First-principles data

We ran r²SCAN on monoclinic Rb₂TlYF₆ in P2₁/c and found that its E_f is -3.34 eV per atom.

When tetragonal K₅AuO₂Se in P4/mmm is calculated with r2SCAN+rVV10 shifted to the HSE06 gap, the calculated absorption onset energy minus bandgap is 0.53 eV, the direct absorption onset at α = 10 μm⁻¹ is 3.99 eV, the linear absorption coefficient (direct transitions, 589 nm) is 0.00 per μm and the ideal PCE at 0.5 μm absorber thickness (direct transitions only) is 2.7 %.

We ran r2SCAN+rVV10 on triclinic C₁₈H₁₇NO₃S in P-1 and found that its effective electron mass in the a direction is 1.3 mₑ and its effective mass m_n* for electrons 9° away from [111] is 29 mₑ.

When tetragonal LaPdCuSi₂ in I-4m2 is calculated with r²SCAN, the plasma frequency ω_p is 5.42 eV, the √⟨v_F²⟩ is 7.47 ×10⁵ m/s, the bulk resistivity × electron mean free path is 12.7 ×10⁻¹⁶ Ω m², the lowest free-carrier plasma energy is 4.97 eV, the ω_p,max is 6.24 eV and the resistivity × MFP along the best axis is 9.51 ×10⁻¹⁶ Ω m².